First-principles data

Formula & Space group & Method & Result & expt. \\
\hline
ZnS2 & Pa-3 & r²SCAN & energy of cohesion 2.97 eV per atom & - \\
A15 V3Ge & Pm-3n & r²SCAN+rVV10 & stiffness matrix element C33 302 GPa; stiffness matrix element C44 63.1 GPa; stiffness matrix element C66 63.1 GPa & C44 = 70 GPa (A15) \\